First-principles data

[r2SCAN] Mo₂VTiO₆ (R3), +3.6% biaxial strain parallel to (0001) (remark: doubtful: two programs disagree under PBEsol): mean nearest-neighbor separation = 2.028 Å, d_min(O–first shell) = 1.998 Å, distance from O to its farthest first-shell neighbor = 2.114 Å, out-of-plane strain normal to (0001) = -5.558 %
[HSE06] ordered Al₀.₇₅Ga₀.₂₅Sb₀.₇₅P₀.₂₅ (R3m): effective mass of electrons = 0.16 m_0
[PBEsol] AlKTe₂ (I-42d): elastic constant C44 = 9.36 GPa
[HSE06] PtHfSi (F-43m), uniaxial strain ε = -1% along [001]: theoretical E_g^dir = 2.707 eV
[TPSS] Sn₂Au₂Sr (P2₁/m): electronic density of states near the Fermi level (within about 0.2 eV) = 0.442 states/eV per atom
[r2SCAN] GeSi3 (P-4m2), +1.6% uniaxial strain along [100]: energy relative to the unstrained structure = 2.613 meV per atom, axial stress under uniaxial loading (tensile positive) = 2.592 GPa
[HSE06+D3(BJ)] CdCa₂IBr₅ (Cm), uniaxial strain ε = -1.2% along [010] (remark: without LO-TO splitting): top zone-centre optical mode = 244 cm^-1
[PBEsol] CuCa (Cmcm) (remark: without LO-TO splitting): top zone-centre optical mode = 201 cm^-1